- monoclinic ZrO2 [P21/c], Tc on Zr's site, charge -1, spin 1, about C1 symmetry, nucleus: Tc with 6 O at 2.00 to 2.22 Å, part of the defect and with the most spin: DD-PBE0 on HSE06 geometries atomic spin population (Voronoi partitioning) 1.691 electrons
- O vacancy with 2 added H atoms near the amorphous Al2O3/amorphous SiO2 interface, 2.6 Å into the amorphous Al2O3 from interface 1: HSE06 hybrid DFT (remark: one site in one model; the passivant doesn't stay bonded at the defect) total spin magnetic moment (q = +3) 1 μB, Hirshfeld spin population of the most spin-polarized atom, Al, charge state +3 0.48 μB
- amorphous In-Ga-Zn-O (In:Ga:Zn = 1:3:2), Zn atom (neighbours O at 1.93, 1.94 and 2.05 Å; H at 1.62 Å; nearest metal Ga at 3.11 Å; 1.62 Å from the defect) at an O vacancy holding one H (charge -1; as H on metal; the missing O was bonded to 2 Ga and 1 Zn; nearest metals Ga at 1.5 Å, Ga at 1.7 Å, Zn at 2.3 Å, Ga at 3.2 Å and Ga at 3.3 Å): r2SCAN meta-GGA (remark: not checked against measurements; a learned potential made the glass; metals trap two of the electrons, and in HSE06 such forms are almost never as stable as charge +1; without the cell's charged background, about 0.2 eV higher per unit of positive charge; with the core hole its sign may differ) Zn 1s binding energy shift in the initial-state approximation, relative to the Zn mean in the pristine film 0.09 eV, Zn 1s binding energy shift in the initial-state approximation, relative to the same atom without the defect 0.19 eV
- amorphous In-Ga-Zn-O (In:Ga:Zn = 2:1:2), In atom (bonded to 6 O; to 5 O without the defect; 2.63 Å from the defect) at interstitial H (charge +1; as a hydroxyl; nearest metals In at 2.6 Å, Zn at 2.7 Å, In at 2.7 Å, Ga at 2.7 Å and In at 3.0 Å): r2SCAN meta-GGA (remark: such values missed their lab check, which had only other elements; a learned potential made the glass) nuclear quadrupole interaction constant C_Q(¹¹⁵In) 286 MHz, asymmetry parameter η of the electric field gradient tensor 0.67
- hydroxylated monoclinic HfO2(-111) slab carrying 2.3 bridging and 2.3 terminal OH groups per square nanometer, band of the C-H stretch of CH3 bonded to Al and Hf (the higher in wavenumber of 2 such; one mode per cell) at the reacting site after the step O-H* + AlMe3 → O-AlMe2* + CH4, 1.3 nm² cell: r2SCAN+rVV10 (remark: such values missed their lab check in r2SCAN+rVV10; the product may have lower forms) band position (harmonic approximation) 3004 1/cm, fundamental frequency in the Morse oscillator model 2875 1/cm, ν̃_harm with H replaced by ²H 2205 1/cm
- the reaction H2* → 2 H* on Si-terminated C54-TiSi2(111) precovered with 17.6 H per nm², 1.36 nm² cell: rev-vdW-DF2 (remark: the layer has a lower arrangement that the search missed; the barrier may be too high, as the path starts above the reactants' lowest state; the surface itself rearranges; the layer rearranges into a higher form than its reference, and a lower one may exist; the search may have missed a lower arrangement of the layer; may include a further rebuilding of the surface; DFT didn't follow the whole path) d_TS(H–H) of the breaking bond 0.76 Å, magnitude of the TS imaginary frequency with the slab atoms held fixed 174 1/cm, net Bader charge of the adsorbate at the transition state -0.02 e, zero-point energy correction to the forward activation energy 0.02 eV
- amorphous In-Ga-Zn oxide (In:Ga:Zn = 3:2:1), O atom (bonded to 2 In and 1 Ga at 1.93 to 2.16 Å), defect-free, quenched sample 4: HSE06 on r2SCAN geometries (remark: such values missed their lab check; a learned potential made the glass; the sign means little, as η is near 1) C_Q(¹⁷O) 4.01 MHz
- lone Pt adatom on the H-terminated 4H-SiC(0001) surface, one H per top-layer Si: r2SCAN+rVV10 (remark: this method missed its lab check on metal adatoms; it has partly or wholly broken a bond of the surface) E_b of the adatom relative to the free atom (negative = bound) -4.277 eV
- otherwise H-covered Ge(001)-2×1, reaction Ge2H6(g) → GeH3* + GeH3* (dissociative adsorption; GeH3 goes to the Ge atom and GeH3 to the P atom) at the two atoms of one dimer (bare Ge and bare P), 2.56 nm² cell: r2SCAN+rVV10 length of the newly formed Ge-Ge bond in the product 2.42 Å, r(Ge-P), bond formed, in the product geometry 2.31 Å
- Ru(0001) surface with a monolayer of hydrogen adsorbed at fcc hollow sites, N atom (bonded to 2 C and Al) of intact adsorbed Al(NMe2)3, coverage 0.99 per nm²: r2SCAN ΔSCF on r2SCAN+rVV10 geometries (remark: not checked against measurements; a bond of the surface opens; the hole is probably overscreened in this small cell) core-level N 1s binding-energy shift (relative to N bonded to 2 C and Al in gaseous Al(NMe2)3, after adding the adsorbate-free surface's work function) -1.17 eV, final-state (screening) part of the N 1s shift (relative to N bonded to 2 C and Al in gaseous Al(NMe2)3, after adding the adsorbate-free surface's work function) -1.64 eV
- GaN (gallium nitride), nitrogen-on-gallium antisite defect, charge -2, spin 1, about C1 symmetry: r2SCAN on HSE06 geometries (remark: such values missed their lab check; the state is in doubt; the ground state is unsure; not corrected for spin contamination) electron spin dipole-dipole part of the fine-structure parameter D 22024 MHz, absolute value of the rhombic ZFS parameter E (spin-spin part) 756 MHz
- single bismuth atom on the (0001) face of zirconium: transition-state theory on RPBE with PBEsol's prefactor (remark: the same calculation in r2SCAN+rVV10 missed its lab check on barriers; the program warned about an electronic state; the slab's magnetism may be an artefact; only a scale, as the barrier is under 3 kT) Γ_hop per path in the easiest direction at 25 °C 4.3e+11 s⁻¹, Γ_hop per path in the easiest direction at 100 °C 5.5e+11 s⁻¹, Γ_hop per path in the easiest direction at 250 °C 7.3e+11 s⁻¹, Γ_hop per path in the easiest direction at 400 °C 8.5e+11 s⁻¹